First-principles data

formula & case & theory & remark & result \\
\hline
CsCl-type IrAl(110) / 4 atomic planes of hcp Ru(0001) / CsCl-type IrAl(110) junction & ordered bottom → top, 5:10:5 lateral supercell, strained ≤3.2%, close-packed directions in parallel & r²SCAN & an idealized interface & interlayer spacing (between the Ru and the upper IrAl) 2.27 Å; shortest Ru–Al distance across the interface between Ru and the upper IrAl 2.56 Å; shortest Ru–Ir distance across the interface between Ru and the upper IrAl 2.67 Å \\
Mo(110)/TaN(001)/Mo(110) stack (bcc Mo, 4 atomic planes of rocksalt TaN) & written from the bottom layer up, lattice-matched with 7:5:7 surface cells, strains up to 0.9%, close-packed rows misoriented by 9° at the lower interface and 9° at the upper & r²SCAN & an idealized interface & interlayer gap between the lower Mo and the TaN 2.51 Å; smallest molybdenum-nitrogen distance between the lower Mo and the TaN 2.28 Å; smallest molybdenum-tantalum distance between the lower Mo and the TaN 2.53 Å \\
fcc/C40 interface with Rh(111) ∥ NbSi$_{2}$(0001) & bottom → top, 3:1 surface cells, ε$_{max}$ = 1.5%, close-packed rows ∥ & r²SCAN & an idealized interface & interplanar distance across the Rh/NbSi$_{2}$ interface (Rh lower, NbSi$_{2}$ upper) 2.07 Å; nearest-neighbour Rh–Si distance from the lower Rh to the upper NbSi$_{2}$ 2.33 Å; nearest-neighbour Rh–Nb distance from the lower Rh to the upper NbSi$_{2}$ 2.63 Å \\
the hcp Ru(0001) / D513 Pd2Al3(11-20) junction & listed from the bottom up, matched at 12:2 surface cells, strained by up to 2.4%, close-packed rows parallel & r²SCAN & an idealized interface & interplanar distance across the Ru/Pd$_{2}$Al$_{3}$ interface (Ru lower, Pd$_{2}$Al$_{3}$ upper) 2.24 Å; nearest-neighbour Ru–Al distance from the lower Ru to the upper Pd$_{2}$Al$_{3}$ 2.54 Å; nearest-neighbour Ru–Pd distance from the lower Ru to the upper Pd$_{2}$Al$_{3}$ 2.71 Å \\
(111)_fcc/(0001)_hcp interphase boundary between Cu and Ru & sequence from the lowest layer up, 13:12 near-coincidence of surface cells, strains within 1.4%, 16° rotation between one crystal's close-packed rows and the next's & r²SCAN & an idealized interface & interlayer separation d (lower Cu/upper Ru) 2.28 Å; shortest Cu–Ru bond length at the Cu(bottom)/Ru(top) interface 2.46 Å \\
the fcc Al(111) / CsCl-type RuAl(110) junction & listed from the bottom up, matched at 13:7 surface cells, strained by up to 1.2%, close-packed rows parallel & r²SCAN & an idealized interface & interplanar distance across the Al/RuAl interface (Al lower, RuAl upper) 2.16 Å; shortest Al-Al distance (between the lower Al and the upper RuAl) 2.71 Å; nearest-neighbour Al–Ru distance from the lower Al to the upper RuAl 2.44 Å \\
fcc Cu(111) / 1 atomic plane of bcc Ta(110) / fcc Cu(111) junction & layers named in order from the bottom, domain matching 14:10:14 in surface cells, strain within 2.1%, close-packed rows offset in azimuth by 9° then 9° relative to the preceding layer, two leads crystallographically aligned & r²SCAN & an idealized interface; a layer is distorted or partly rebuilt; a lower structure may exist & interlayer spacing at the bottom Cu/Ta interface 2.28 Å; shortest Cu-Ta nearest-neighbor distance between the lower Cu slab and the Ta 2.60 Å \\
the C40 VSi2(0001) / 7 atomic planes of Ta-terminated rock-salt TaN(111) / C40 VSi2(0001) junction & listed from the bottom up, matched at 3:7:3 surface cells, strained by up to 3.1%, each crystal's close-packed rows turned from the last one's by 18° then 18° & r²SCAN & an idealized interface & interlayer distance between the lower VSi$_{2}$ and TaN 2.25 Å; shortest interfacial Si-N distance, bottom VSi$_{2}$ to TaN 3.56 Å; shortest interfacial Si-Ta distance, bottom VSi$_{2}$ to TaN 2.46 Å; shortest interfacial V-N distance, bottom VSi$_{2}$ to TaN 3.68 Å; shortest interfacial V-Ta distance, bottom VSi$_{2}$ to TaN 2.58 Å \\
FCC Ir (111) / C11b MoSi$_{2}$ (110) heterostructure & bottom → top, 3:1 surface cells, ε$_{max}$ = 2.2%, close-packed rows ∥ & r²SCAN & an idealized interface & interplanar distance across the Ir/MoSi$_{2}$ interface (Ir lower, MoSi$_{2}$ upper) 2.18 Å; nearest-neighbour Ir–Si distance from the lower Ir to the upper MoSi$_{2}$ 2.36 Å; nearest-neighbour Ir–Mo distance from the lower Ir to the upper MoSi$_{2}$ 2.71 Å \\
bcc Mo(110) / 3 atomic planes of N-terminated rock-salt TiN(111) / hcp Ru(0001) junction & written from the bottom layer up, lattice-matched with 14:12:15 surface cells, strains up to 3.8%, close-packed rows misoriented by 0° at the lower interface and 19° at the upper & r²SCAN & an idealized interface & interlayer gap between the TiN and the upper Ru 1.79 Å; minimum N-Ru distance at the interface between the TiN and the upper Ru 1.99 Å; minimum Ti-Ru distance at the interface between the TiN and the upper Ru 2.85 Å \\
bcc Mo(110) / 4 atomic planes of bcc Ta(110) / bcc W(110) junction & from bottom to top, strain no more than 2.7%, close-packed rows aligned & r²SCAN & an idealized interface & interlayer distance between Ta and the upper W 2.28 Å; min. Ta-W bond distance (Ta to top W) 2.79 Å \\
the hcp Ru(0001) / 7 atomic planes of Ti-terminated rock-salt TiN(111) / hcp Ru(0001) junction & listed from the bottom up, matched at 9:7:9 surface cells, strained by up to 1.6%, each crystal's close-packed rows turned from the last one's by 19° then 19° & r²SCAN & an idealized interface & interlayer gap between the TiN and the upper Ru 2.24 Å; minimum N-Ru distance at the interface between the TiN and the upper Ru 3.43 Å; minimum Ti-Ru distance at the interface between the TiN and the upper Ru 2.42 Å \\